half-Heusler LiZnAs: calculated and measured properties

Static dielectric constant
- measured: 10 (zincblende)
- calculated, r2SCAN meta-GGA: 15.9
- calculated, HSE06 hybrid DFT: 15.8

Band gap
- measured: 1.5 eV (direct)
- measured: 1.51 eV
- calculated, PBEsol+D3: 0.91 eV
- calculated, GW (G0W0@r²SCAN): 1.71 eV
- calculated, GW (G0W0@HSE06): 1.74 eV
- calculated, r2SCAN meta-GGA: 1.22 eV
- calculated, DFT (PBEsol): 0.68 eV
- calculated, BLYP: 0.22 eV
- calculated, GW (G0W0@LDA): 1.22 eV
- calculated, optB88-vdW: 0.39 eV
- calculated, DFT (PBE): 0.53 eV
- calculated, GW (G0W0@PBE): 1.43 eV
- calculated, mBJ: 1.76 eV
- calculated, DFT-LDA: 0.76 eV
- calculated, LAK: 1.53 eV
- calculated, GW (G0W0@PBEsol): 1.41 eV

Electron mobility at 300 K
- measured: 4.8 cm²/(V s)
- calculated, PBEsol on HSE06 bands+SOC: 798.2 cm²/(V s)